First-principles data

Crystal & Space group & System & Functional & Result \\
\hline
orthorhombic La2Co3 & Cmce, #64 & (110) facet, d_slab = 6.4 Å & PBEsol & work function 3.10 eV \\
rocksalt MgS & Fm-3m, #225 & (001) facet, d_slab = 10.4 Å & PBEsol & surface energy 0.49 J/m2 \\
orthorhombic WB4 & Immm, #71 & Si substitutional on B, +1.5% (001) epitaxial strain, dopant fraction 1/32 & PBEsol & substitution energy 0.98 eV \\
ZrTiSe4 & P2/m & under -1.5% of biaxial strain in the (100) plane & LDA & density of states within about 0.4 eV of the Fermi level 0.269 states/eV per atom \\
hexagonal ordered Ta0.5Nb0.5N & P-6m2, #187 & (11-20) facet, d_slab = 5.9 Å & LDA & density of states within about 0.2 eV of the Fermi level 0.639 states/eV per atom \\
6R-PbI2 & - & 2D sheet, 2 ML & HSE06@PBE & ionization energy 6.67 eV \\
orthorhombic Ge2N2O & Cmc2_1, #36 & (010) facet, d_slab = 5.8 Å & HSE06@PBE & calculated smallest direct gap 2.686 eV \\
trigonal ordered Ge0.5Si0.5C & P3m1, #156 & neutral C-on-Si antisite (site 2 of 2), 32-atom simulation cell & HSE06 & calculated widest gap near the Fermi level 2.039 eV; calculated gap between filled and empty levels 2.039 eV \\